Simulation summary

| Crystal | Space group | System | Method | Transverse strain (perpendicular to the load and to [2-1-10], at 15% tensile strain) [%] | Transverse strain (perpendicular to the load and to [2-1-10], at 17.5% tensile strain) [%] | Transverse strain (perpendicular to the load and to [2-1-10], at 20% tensile strain) [%] | Transverse strain (perpendicular to the load and to [2-1-10], at 22.5% tensile strain) [%] | Transverse strain (perpendicular to the load and to [2-1-10], at 25% tensile strain) [%] |
|---|---|---|---|---|---|---|---|---|
| Be | #194 | [0001] tensile deformation with full transverse and shear relaxation | DFT (r2SCAN) | -1.2 | -1.6 | -1.9 | -2.1 | -2.3 |